DFT results

S2 Ta1, isolated sheet, 2L, parallel orientation, S eclipsing S / DFT (LDA) / WF: 6.19 eV
HfSTe, sheet / DFT-PBEsol / WF: 4.87 eV
PtTe, sheet, two layers, parallel, Te over Pt / WC / WF: 4.62 eV
C, isolated sheet, 2L, parallel orientation, C eclipsing C / DFT-PBE / WF: 4.28 eV
S2 V1, isolated sheet / DFT-PBEsol / WF: 6.03 eV
Mo1 S1 Te1, isolated sheet, parallel-stacked bilayer, S on top of Te / PBE+D3(BJ) (remark: doubtful) / WF: 3.28 eV
Te2 V1, isolated sheet, parallel-stacked bilayer, Te on top of V / PBE+D3(BJ) / WF: 4.55 eV
Se2 Ti1, isolated sheet / PBE+D3(BJ) / WF: 5.30 eV
S1 Se1 V1, isolated sheet, parallel-stacked bilayer, Se on top of V / PBE+D3(BJ) (remark: doubtful) / WF: 5.49 eV
Nb1 O1 S1, isolated sheet, double layer, interlayer rotation 180°, O at the Nb top site / optB86b-vdW (remark: doubtful) / WF: 6.13 eV
Te2 Zr1, isolated sheet, bilayer, 180° twist, Te above subsurface Te / optB88-vdW / WF: 5.01 eV
Ga1 In1 O2, isolated sheet, double layer, interlayer rotation 180°, O at the In top site / optB88-vdW (remark: doubtful) / WF: 7.12 eV